Simulation summary

1. wurtzite AlN, complex formed by a substitutional carbon impurity at the nitrogen site and hydrogen at an interstitial site, charge 0, atom: N with 4 Al at 1.87 to 1.89 Å, 3.2 Å from the defect: PBEsol ΔSCF on r²SCAN geometries (remark: such values missed their lab check) core-level N 1s binding-energy shift (relative to the perfect crystal) -0.04 eV